DFT results

Within r²SCAN, La5Pt2In (space group I4/mcm) is found to have a (ρλ)_max (worst transport axis) of 29.0 ×10⁻¹⁶ Ω m² and a current spin polarisation P of -5 %.
Sn3Ga2Ba (space group P6/mmm) was studied in r²SCAN, where its (ρλ)_max (worst transport axis) equals 21.1 ×10⁻¹⁶ Ω m².
Within r²SCAN, ZnNi2Fe (space group Pmmm) is found to have a (ρλ)_max (worst transport axis) of 12.0 ×10⁻¹⁶ Ω m² and a current spin polarisation P of 49 %.
Within r²SCAN, Rh2HfMg (space group P4/mmm) is found to have a (ρλ)_max (worst transport axis) of 40.8 ×10⁻¹⁶ Ω m².